According to r2SCAN+rVV10, C10H19NO (P21) has an energy of formation of -0.22 eV per atom.

At the r2SCAN+rVV10 level, Cs5Sb2Br2 (Cmce) shows an energy of formation of -1.23 eV per atom.

At the r²SCAN level, Li4PuO5 (I4/m) shows an energy of formation of -2.46 eV per atom.

At the r²SCAN level, Ca3MnNi8 (R3m) shows an energy of formation of -0.11 eV per atom.

According to r²SCAN, Y2CoCuGe4 (Amm2) has an energy of formation of -0.60 eV per atom.

At the r2SCAN+rVV10 level, CsRbZrTe3 (C2/c) shows an energy of formation of -1.20 eV per atom.

At the r2SCAN+rVV10 level, La2AuInSe5 (Cmc21) shows an energy of formation of -1.46 eV per atom.

At the r²SCAN level, V3W (Cmcm) shows an energy of formation of -0.04 eV per atom.